DFT results

Q: What does RPBE on r2SCAN geometries give for beryllium on the carbon site (Be_C) in dimolybdenum carbide (space group Pbcn, No. 60) (rich limits set by the pure elements or spontaneous vacancies, ignoring other compounds) (remark: not checked against measurements)?
A: The solution energy (Mo-rich, Be from bulk Be) is 1.37 eV and the solution energy (C-rich, Be from bulk Be) is 1.92 eV.

Q: What does r2SCAN+rVV10 give for magnesocene on pristine aluminum (111) (coverage 0.91 per nm², intact)?
A: The deformation energy of the surface is 0.00 eV, the deformation energy of the adsorbate is 0.00 eV, the interaction energy of the deformed adsorbate and surface is -0.56 eV and the nonlocal dispersion term of the adsorption energy is -0.33 eV.